GGA-PBEsol predicts that the band of the O-C stretch of CH3 bonded to O (mixed with the Hf-O stretch of O bonded to C and Hf; the highest in wavenumber of 3 such; one mode per cell) at the reacting site before the step O-Hf(OMe)3* + H2S → O-Hf(OMe)2(SH)* + MeOH (earlier: Hf(OMe)4 monomer binds at O-H and loses OMe as MeOH) on α-cristobalite SiO2(101) with 4.9 single silanols per nm² (1.6 nm² cell) (remark: not checked against measurements; rough, from few k-points) has a sum of the two in-plane components of the infrared intensity per cell of 160 km/mol.